## Ti₄C₂SbP (P6̄m2), neutral Sb-on-P antisite defect (SbP), 32-atom supercell
DFT (PBEsol) results
density of states within about 0.4 eV of the Fermi level: 0.501 states/eV per atom

## Ga₃CoSc (Pm3̄m), neutral missing Co atom (VCo), 30-atom supercell
HSE06 hybrid DFT results
density of states within about 0.4 eV of the Fermi level: 0.337 states/eV per atom